r2SCAN gives an O atom (neighbours In at 2.04 Å (which has 5 O), In at 2.08 Å (5 O), In at 2.11 Å (5 O); 2.85 Å from the defect) at an O vacancy with one H 3.6 Å away (charge -1; as H on metal; the missing O was bonded to 2 In and 1 Zn; the metals nearest to the vacant site are In at 1.6 Å, In at 2.1 Å, In at 2.2 Å, Zn at 2.6 Å and Zn at 3.1 Å) in amorphous In-Ga-Zn oxide (In:Ga:Zn = 3:1:1) (remark: not checked against measurements; a learned potential made the glass; it may ionize in a larger cell; metals trap two of the electrons, and in HSE06 such forms are almost never as stable as charge +1; without the cell's charged background, about 0.2 eV higher per unit of positive charge; with the core hole its sign may differ) an initial-state O 1s core-level binding energy shift relative to the O average in the defect-free film of -0.15 eV and an initial-state ΔBE(O 1s) vs. the same atom without the defect of -0.35 eV.

r2SCAN gives an O atom (bonded to 3 Ga; 3.71 Å from the defect) at an O vacancy holding one H (charge +1; as H on metal; the missing O was bonded to 3 Ga; nearest metals Ga at 1.8 Å, Ga at 2.1 Å, Ga at 2.9 Å, Ga at 3.1 Å and Ga at 3.7 Å) in amorphous GaZnO_x (Ga/Zn = 5/1) (remark: not checked against measurements; a learned potential made the glass; includes a lasting rearrangement of the glass; without the cell's charged background, about 0.2 eV higher per unit of positive charge; with the core hole its sign may differ) an initial-state O 1s core-level binding energy shift relative to the O average in the defect-free film of -0.08 eV and an initial-state ΔBE(O 1s) vs. the same atom without the defect of -0.46 eV.

r2SCAN predicts that an O atom (bonded to 2 In and 1 Zn; 3.58 Å from the defect) at interstitial H (charge -1; as H on metal; nearest metals Zn at 1.7 Å, Zn at 2.0 Å, In at 2.0 Å, In at 2.8 Å and Zn at 3.3 Å) in amorphous In-Zn oxide (In:Zn = 1:2) (remark: not checked against measurements; a learned potential made the glass; it may ionize in a larger cell; usually not the lowest form at this charge; without the cell's charged background, about 0.2 eV higher per unit of positive charge; with the core hole its sign may differ) has an initial-state O 1s core-level binding energy shift relative to the O average in the defect-free film of -1.14 eV and an initial-state ΔBE(O 1s) vs. the same atom without the defect of -0.08 eV.

r2SCAN predicts that an O atom (neighbours Ga at 1.89 Å (which has 5 O), Zn at 1.91 Å (4 O), Ga at 1.92 Å (5 O); 3.2 Å from the defect) at interstitial H (charge -1; as H on metal; nearest metals Ga at 1.6 Å, Zn at 1.8 Å, Ga at 3.0 Å, Ga at 3.1 Å and Ga at 3.2 Å) in amorphous GaZnO_x (Ga/Zn = 2/1) (remark: not checked against measurements; a learned potential made the glass; usually not the lowest form at this charge; includes a lasting rearrangement of the glass; without the cell's charged background, about 0.2 eV higher per unit of positive charge; with the core hole its sign may differ) has an initial-state O 1s core-level binding energy shift relative to the O average in the defect-free film of -0.54 eV and an initial-state ΔBE(O 1s) vs. the same atom without the defect of -0.79 eV.

r2SCAN predicts that an O atom (of a hydroxyl; neighbours Zn at 2.14 Å (which has 4 O), In at 2.22 Å (6 O), Zn at 2.23 Å (5 O); H at 0.965 Å; 0.97 Å from the defect) at interstitial H (charge -1; as a hydroxyl; nearest metals Ga at 2.6 Å, In at 2.7 Å, In at 2.7 Å, Zn at 2.8 Å and Zn at 2.8 Å) in amorphous indium gallium zinc oxide with an atomic ratio of In:Ga:Zn = 3:1:2 (remark: not checked against measurements; a learned potential made the glass; metals trap two of the electrons, and in HSE06 such forms are almost never as stable as charge +1; includes a lasting rearrangement of the glass; without the cell's charged background, about 0.2 eV higher per unit of positive charge; with the core hole its sign may differ) has an initial-state O 1s core-level binding energy shift relative to the O average in the defect-free film of 0.68 eV and an initial-state ΔBE(O 1s) vs. the same atom without the defect of 0.48 eV.

r2SCAN predicts that an O atom (bonded to 3 Ga; 2.84 Å from the defect) at an O vacancy holding two H (charge +2; as one H on metal and a hydroxyl; the missing O was bonded to 1 In, 1 Ga and 2 Zn; nearest metals Zn at 1.9 Å, Zn at 2.0 Å, Ga at 2.2 Å, In at 2.4 Å and Ga at 3.5 Å) in amorphous In-Ga-Zn oxide (In:Ga:Zn = 1:4:1) (remark: not checked against measurements; a learned potential made the glass; the structure isn't a minimum in HSE06; without the cell's charged background, about 0.2 eV higher per unit of positive charge; with the core hole its sign may differ) has an initial-state O 1s core-level binding energy shift relative to the O average in the defect-free film of 0.18 eV and an initial-state ΔBE(O 1s) vs. the same atom without the defect of 0.01 eV.

r2SCAN gives an O atom (bonded to 1 In and 2 Ga; 2.72 Å from the defect) at interstitial H (charge +1; as a hydroxyl; nearest metals Ga at 2.4 Å, Ga at 2.4 Å, Ga at 2.4 Å, In at 2.8 Å and In at 2.9 Å) in amorphous InGaO_x (In/Ga = 2/1) (remark: not checked against measurements; a learned potential made the glass; without the cell's charged background, about 0.2 eV higher per unit of positive charge; with the core hole its sign may differ) an initial-state O 1s core-level binding energy shift relative to the O average in the defect-free film of -0.28 eV and an initial-state ΔBE(O 1s) vs. the same atom without the defect of -0.03 eV.

r2SCAN predicts that an O atom (bonded to 2 In and 2 Zn; 3.01 Å from the defect) at interstitial H (charge -1; as H on metal; nearest metals In at 1.8 Å, Zn at 2.6 Å, In at 3.1 Å, Zn at 3.1 Å and Zn at 3.1 Å) in amorphous InZnO_x (In/Zn = 1/1) (remark: not checked against measurements; a learned potential made the glass; usually not the lowest form at this charge; without the cell's charged background, about 0.2 eV higher per unit of positive charge; with the core hole its sign may differ) has an initial-state O 1s core-level binding energy shift relative to the O average in the defect-free film of 0.14 eV and an initial-state ΔBE(O 1s) vs. the same atom without the defect of -0.30 eV.

r2SCAN predicts that an O atom (bonded to 2 Ga and 1 Zn; 3.05 Å from the defect) at interstitial H (charge +1; as a hydroxyl; nearest metals Zn at 2.3 Å, Zn at 2.5 Å, Ga at 2.6 Å, Zn at 2.8 Å and Ga at 2.9 Å) in amorphous GaZnO_x (Ga/Zn = 1/2) (remark: not checked against measurements; a learned potential made the glass; includes a lasting rearrangement of the glass; without the cell's charged background, about 0.2 eV higher per unit of positive charge; with the core hole its sign may differ) has an initial-state O 1s core-level binding energy shift relative to the O average in the defect-free film of 0.06 eV and an initial-state ΔBE(O 1s) vs. the same atom without the defect of -0.01 eV.

r2SCAN gives an O atom (bonded to 2 Ga and 1 Zn; 3.24 Å from the defect) at an O vacancy (charge +2; the missing O was bonded to 2 Ga and 2 Zn; nearest metals Ga at 1.9 Å, Zn at 2.2 Å, Zn at 2.3 Å, Ga at 3.3 Å and Zn at 3.6 Å) in amorphous GaZnO_x (Ga/Zn = 1/1) (remark: not checked against measurements; a learned potential made the glass; includes a lasting rearrangement of the glass; without the cell's charged background, about 0.2 eV higher per unit of positive charge; with the core hole its sign may differ) an initial-state O 1s core-level binding energy shift relative to the O average in the defect-free film of -0.52 eV and an initial-state ΔBE(O 1s) vs. the same atom without the defect of -0.64 eV.

r2SCAN predicts that an O atom (bonded to 4 In; 2.87 Å from the defect) at an O vacancy (charge 0; the missing O was bonded to 3 In; nearest metals In at 1.5 Å, In at 1.9 Å, In at 2.7 Å, In at 2.8 Å and Zn at 2.9 Å) in amorphous In-Zn oxide (In:Zn = 5:1) (remark: not checked against measurements; a learned potential made the glass; with the core hole its sign may differ) has an initial-state O 1s core-level binding energy shift relative to the O average in the defect-free film of 0.71 eV and an initial-state ΔBE(O 1s) vs. the same atom without the defect of 0.22 eV.

r2SCAN predicts that an O atom (bonded to 1 In and 2 Ga; to 2 In and 2 Ga without the defect; 2.47 Å from the defect) at interstitial H (charge -1; as a hydroxyl; nearest metals Ga at 2.3 Å, Ga at 2.5 Å, Ga at 2.5 Å, Ga at 2.6 Å and In at 3.0 Å) in amorphous InGaO_x (In/Ga = 1/2) (remark: not checked against measurements; a learned potential made the glass; metals trap two of the electrons, and in HSE06 such forms are almost never as stable as charge +1; includes a lasting rearrangement of the glass; without the cell's charged background, about 0.2 eV higher per unit of positive charge; with the core hole its sign may differ) has an initial-state O 1s core-level binding energy shift relative to the O average in the defect-free film of -0.80 eV and an initial-state ΔBE(O 1s) vs. the same atom without the defect of -0.55 eV.

r2SCAN gives an O atom (neighbours Ga at 1.88 Å (which has 4 O), Zn at 1.97 Å (4 O), Zn at 2.04 Å (3 O), In at 2.13 Å (5 O); 2.62 Å from the defect) at an O vacancy holding one H (charge +1; as H on metal; the missing O was bonded to 1 Ga and 3 Zn; nearest metals Zn at 1.8 Å, Zn at 1.8 Å, Zn at 2.7 Å, Zn at 2.9 Å and Ga at 2.9 Å) in amorphous indium gallium zinc oxide with an atomic ratio of In:Ga:Zn = 1:3:6 (remark: not checked against measurements; a learned potential made the glass; includes a lasting rearrangement of the glass; without the cell's charged background, about 0.2 eV higher per unit of positive charge; with the core hole its sign may differ) an initial-state O 1s core-level binding energy shift relative to the O average in the defect-free film of 0.87 eV and an initial-state ΔBE(O 1s) vs. the same atom without the defect of 0.18 eV.

r2SCAN gives an O atom (bonded to 2 In and 2 Zn; 2.61 Å from the defect) at an O vacancy holding one H (charge -1; as H on metal; the missing O was bonded to 1 In and 3 Zn; nearest metals Zn at 1.3 Å, In at 2.0 Å, Zn at 2.1 Å, Zn at 2.3 Å and Zn at 3.1 Å) in amorphous InZnO_x (In/Zn = 1/3) (remark: not checked against measurements; a learned potential made the glass; it may ionize in a larger cell; metals trap two of the electrons, and in HSE06 such forms are almost never as stable as charge +1; without the cell's charged background, about 0.2 eV higher per unit of positive charge; with the core hole its sign may differ) an initial-state O 1s core-level binding energy shift relative to the O average in the defect-free film of 0.24 eV and an initial-state ΔBE(O 1s) vs. the same atom without the defect of 0.07 eV.

r2SCAN predicts that an O atom (bonded to 4 In; 3.54 Å from the defect) at an O vacancy (charge +2; the missing O was bonded to 2 In and 2 Zn; nearest metals Zn at 2.1 Å, In at 2.4 Å, Zn at 2.5 Å, In at 2.7 Å and In at 3.2 Å) in amorphous InZnO_x (In/Zn = 2/1) (remark: not checked against measurements; a learned potential made the glass; without the cell's charged background, about 0.2 eV higher per unit of positive charge; with the core hole its sign may differ) has an initial-state O 1s core-level binding energy shift relative to the O average in the defect-free film of 0.25 eV and an initial-state ΔBE(O 1s) vs. the same atom without the defect of 0.04 eV.

r2SCAN predicts that an O atom (bonded to 3 In and 1 Zn; 2.82 Å from the defect) at an O vacancy (charge 0; the missing O was bonded to 3 In and 1 Ga; nearest metals Ga at 1.5 Å, In at 2.2 Å, In at 2.2 Å, In at 2.8 Å and In at 3.6 Å) in amorphous In-Ga-Zn oxide (In:Ga:Zn = 10:1:1) (remark: not checked against measurements; a learned potential made the glass; the structure isn't a minimum in HSE06; includes a lasting rearrangement of the glass; with the core hole its sign may differ) has an initial-state O 1s core-level binding energy shift relative to the O average in the defect-free film of 0.50 eV and an initial-state ΔBE(O 1s) vs. the same atom without the defect of -0.28 eV.

r2SCAN predicts that an O atom (bonded to 2 In and 2 Ga; 3.68 Å from the defect) at an O vacancy (charge 0; the missing O was bonded to 4 In; nearest metals In at 1.7 Å, In at 2.2 Å, In at 2.4 Å, In at 2.8 Å and In at 3.3 Å) in amorphous In-Ga oxide (In:Ga = 3:1) (remark: not checked against measurements; a learned potential made the glass; it may ionize in a larger cell; with the core hole its sign may differ) has an initial-state O 1s core-level binding energy shift relative to the O average in the defect-free film of 0.78 eV and an initial-state ΔBE(O 1s) vs. the same atom without the defect of -0.14 eV.

r2SCAN predicts that an O atom (bonded to 3 Ga; 1.68 Å from the defect) at interstitial H (charge -1; as a hydroxyl; nearest metals Ga at 2.2 Å, In at 2.6 Å, Ga at 2.8 Å, Ga at 2.8 Å and Ga at 3.1 Å) in amorphous InGaO_x (In/Ga = 1/5) (remark: not checked against measurements; a learned potential made the glass; metals trap two of the electrons, and in HSE06 such forms are almost never as stable as charge +1; includes a lasting rearrangement of the glass; without the cell's charged background, about 0.2 eV higher per unit of positive charge; with the core hole its sign may differ) has an initial-state O 1s core-level binding energy shift relative to the O average in the defect-free film of -0.12 eV and an initial-state ΔBE(O 1s) vs. the same atom without the defect of 0.30 eV.

r2SCAN gives an O atom (bonded to 2 In and 1 Ga; 3.28 Å from the defect) at an O vacancy (charge 0; the missing O was bonded to 2 In, 1 Ga and 1 Zn; nearest metals Zn at 1.7 Å, Ga at 1.7 Å, In at 2.4 Å, In at 2.4 Å and Ga at 3.3 Å) in amorphous indium gallium zinc oxide with an atomic ratio of In:Ga:Zn = 4:1:1 (remark: not checked against measurements; a learned potential made the glass; with the core hole its sign may differ) an initial-state O 1s core-level binding energy shift relative to the O average in the defect-free film of 0.00 eV and an initial-state ΔBE(O 1s) vs. the same atom without the defect of 0.08 eV.

r2SCAN gives an O atom (bonded to 4 Zn; 3.98 Å from the defect) at an O vacancy holding two H (charge +2; as one H on metal and a hydroxyl; the missing O was bonded to 1 Ga and 3 Zn; nearest metals Ga at 1.8 Å, Zn at 1.9 Å, Zn at 2.5 Å, Ga at 3.2 Å and Zn at 3.2 Å) in amorphous GaZnO_x (Ga/Zn = 1/5) (remark: not checked against measurements; a learned potential made the glass; without the cell's charged background, about 0.2 eV higher per unit of positive charge; with the core hole its sign may differ) an initial-state O 1s core-level binding energy shift relative to the O average in the defect-free film of -0.16 eV and an initial-state ΔBE(O 1s) vs. the same atom without the defect of 0.10 eV.

r2SCAN predicts that an O atom (bonded to 2 In and 2 Zn; 3.10 Å from the defect) at an O vacancy holding one H (charge -1; as H on metal; the missing O was bonded to 2 In and 2 Zn; nearest metals Zn at 1.9 Å, In at 2.1 Å, Zn at 2.7 Å, In at 3.0 Å and Ga at 3.2 Å) in amorphous indium gallium zinc oxide with an atomic ratio of In:Ga:Zn = 1:1:2 (remark: not checked against measurements; a learned potential made the glass; metals trap two of the electrons, and in HSE06 such forms are almost never as stable as charge +1; without the cell's charged background, about 0.2 eV higher per unit of positive charge; with the core hole its sign may differ) has an initial-state O 1s core-level binding energy shift relative to the O average in the defect-free film of 0.01 eV and an initial-state ΔBE(O 1s) vs. the same atom without the defect of 0.05 eV.

r2SCAN gives an O atom (bonded to 1 In and 2 Ga; 3.63 Å from the defect) at an O vacancy (charge +2; the missing O was bonded to 1 In, 2 Ga and 1 Zn; nearest metals In at 2.0 Å, Ga at 2.3 Å, Zn at 2.4 Å, Ga at 2.4 Å and In at 2.7 Å) in amorphous indium gallium zinc oxide with an atomic ratio of In:Ga:Zn = 1:3:2 (remark: not checked against measurements; a learned potential made the glass; includes a lasting rearrangement of the glass; without the cell's charged background, about 0.2 eV higher per unit of positive charge; with the core hole its sign may differ) an initial-state O 1s core-level binding energy shift relative to the O average in the defect-free film of -0.07 eV and an initial-state ΔBE(O 1s) vs. the same atom without the defect of -0.07 eV.

r2SCAN predicts that an O atom (bonded to 2 In and 1 Ga; 3.74 Å from the defect) at an O vacancy (charge +2; the missing O was bonded to 3 In and 1 Zn; nearest metals Zn at 2.0 Å, In at 2.2 Å, In at 2.6 Å, Zn at 2.8 Å and In at 3.2 Å) in amorphous indium gallium zinc oxide with an atomic ratio of In:Ga:Zn = 2:1:2 (remark: not checked against measurements; a learned potential made the glass; without the cell's charged background, about 0.2 eV higher per unit of positive charge; with the core hole its sign may differ) has an initial-state O 1s core-level binding energy shift relative to the O average in the defect-free film of -0.16 eV and an initial-state ΔBE(O 1s) vs. the same atom without the defect of 0.01 eV.

r2SCAN predicts that an O atom (bonded to 4 In; to 3 In without the defect; 2.45 Å from the defect) at an O vacancy holding one H (charge -1; as H on metal; the missing O was bonded to 3 In; nearest metals In at 1.7 Å, In at 1.9 Å, In at 2.2 Å, In at 3.3 Å and In at 3.7 Å) in am-In₂O₃ (remark: not checked against measurements; a learned potential made the glass; the structure isn't a minimum in HSE06; it may ionize in a larger cell; metals trap two of the electrons, and in HSE06 such forms are almost never as stable as charge +1; without the cell's charged background, about 0.2 eV higher per unit of positive charge; with the core hole its sign may differ) has an initial-state O 1s core-level binding energy shift relative to the O average in the defect-free film of -0.15 eV and an initial-state ΔBE(O 1s) vs. the same atom without the defect of 0.37 eV.

r2SCAN gives an O atom (bonded to 3 In and 1 Ga; 3.81 Å from the defect) at an O vacancy (charge 0; the missing O was bonded to 1 In and 2 Ga; nearest metals In at 1.6 Å, Ga at 1.7 Å, Ga at 2.2 Å, Zn at 3.4 Å and Zn at 3.5 Å) in amorphous indium gallium zinc oxide with an atomic ratio of In:Ga:Zn = 2:1:1 (remark: not checked against measurements; a learned potential made the glass; with the core hole its sign may differ) an initial-state O 1s core-level binding energy shift relative to the O average in the defect-free film of 0.02 eV and an initial-state ΔBE(O 1s) vs. the same atom without the defect of -0.10 eV.

r2SCAN predicts that an O atom (bonded to 2 In and 2 Zn; 2.85 Å from the defect) at an O vacancy (charge 0; the missing O was bonded to 4 Zn; nearest metals Zn at 1.6 Å, Zn at 1.7 Å, Zn at 1.8 Å, Zn at 2.5 Å and In at 3.0 Å) in amorphous InZnO_x (In/Zn = 1/5) (remark: not checked against measurements; a learned potential made the glass; it may ionize in a larger cell; with the core hole its sign may differ) has an initial-state O 1s core-level binding energy shift relative to the O average in the defect-free film of 0.05 eV and an initial-state ΔBE(O 1s) vs. the same atom without the defect of 0.10 eV.

r2SCAN gives an O atom (bonded to 3 In; 3.16 Å from the defect) at interstitial H (charge -1; as a hydroxyl; nearest metals In at 2.6 Å, In at 2.6 Å, In at 2.6 Å, Ga at 2.7 Å and Zn at 2.9 Å) in amorphous indium gallium zinc oxide with an atomic ratio of In:Ga:Zn = 5:1:6 (remark: not checked against measurements; a learned potential made the glass; it may ionize in a larger cell; metals trap two of the electrons, and in HSE06 such forms are almost never as stable as charge +1; includes a lasting rearrangement of the glass; without the cell's charged background, about 0.2 eV higher per unit of positive charge; with the core hole its sign may differ) an initial-state O 1s core-level binding energy shift relative to the O average in the defect-free film of -0.39 eV and an initial-state ΔBE(O 1s) vs. the same atom without the defect of 0.29 eV.

r2SCAN gives an O atom (bonded to 1 In and 2 Ga; 3.59 Å from the defect) at an O vacancy (charge +2; the missing O was bonded to 1 In, 1 Ga and 1 Zn; nearest metals Zn at 2.4 Å, Ga at 2.8 Å, In at 2.9 Å, Ga at 3.1 Å and Ga at 3.2 Å) in amorphous indium gallium zinc oxide with an atomic ratio of In:Ga:Zn = 1:2:1 (remark: not checked against measurements; a learned potential made the glass; without the cell's charged background, about 0.2 eV higher per unit of positive charge; with the core hole its sign may differ) an initial-state O 1s core-level binding energy shift relative to the O average in the defect-free film of 0.30 eV and an initial-state ΔBE(O 1s) vs. the same atom without the defect of 0.02 eV.

r2SCAN gives an O atom (bonded to 1 In, 1 Ga and 1 Zn; 3.33 Å from the defect) at interstitial H (charge -1; as H on metal; nearest metals In at 1.9 Å, In at 2.0 Å, In at 3.0 Å, Zn at 3.5 Å and Zn at 3.6 Å) in amorphous indium gallium zinc oxide with an atomic ratio of In:Ga:Zn = 2:1:3 (remark: not checked against measurements; a learned potential made the glass; usually not the lowest form at this charge; includes a lasting rearrangement of the glass; without the cell's charged background, about 0.2 eV higher per unit of positive charge; with the core hole its sign may differ) an initial-state O 1s core-level binding energy shift relative to the O average in the defect-free film of -0.08 eV and an initial-state ΔBE(O 1s) vs. the same atom without the defect of 0.00 eV.

r2SCAN predicts that an O atom (bonded to 2 In and 1 Ga; 3.41 Å from the defect) at an O vacancy holding one H (charge +1; as H on metal; the missing O was bonded to 3 In and 1 Ga; nearest metals In at 2.0 Å, In at 2.1 Å, Ga at 2.4 Å, In at 2.6 Å and In at 3.8 Å) in amorphous InGaO_x (In/Ga = 1/1) (remark: not checked against measurements; a learned potential made the glass; without the cell's charged background, about 0.2 eV higher per unit of positive charge; with the core hole its sign may differ) has an initial-state O 1s core-level binding energy shift relative to the O average in the defect-free film of 0.10 eV and an initial-state ΔBE(O 1s) vs. the same atom without the defect of 0.00 eV.

r2SCAN gives an O atom (bonded to 2 In and 2 Zn; 1.89 Å from the defect) at an O vacancy (charge +2; the missing O was bonded to 1 In, 1 Ga and 2 Zn; nearest metals Zn at 1.9 Å, Ga at 2.0 Å, Zn at 2.4 Å, In at 2.5 Å and Ga at 3.2 Å) in am-InGaZnO₄ (remark: not checked against measurements; a learned potential made the glass; without the cell's charged background, about 0.2 eV higher per unit of positive charge; with the core hole its sign may differ) an initial-state O 1s core-level binding energy shift relative to the O average in the defect-free film of 0.29 eV and an initial-state ΔBE(O 1s) vs. the same atom without the defect of 0.53 eV.

r2SCAN predicts that an O atom (bonded to 1 In and 2 Ga; 3.67 Å from the defect) at an O vacancy (charge +2; the missing O was bonded to 1 In and 2 Ga; nearest metals Ga at 2.2 Å, In at 2.2 Å, Ga at 2.8 Å, Zn at 3.0 Å and In at 3.1 Å) in amorphous indium gallium zinc oxide with an atomic ratio of In:Ga:Zn = 2:3:1 (remark: not checked against measurements; a learned potential made the glass; without the cell's charged background, about 0.2 eV higher per unit of positive charge; with the core hole its sign may differ) has an initial-state O 1s core-level binding energy shift relative to the O average in the defect-free film of 0.44 eV and an initial-state ΔBE(O 1s) vs. the same atom without the defect of -0.18 eV.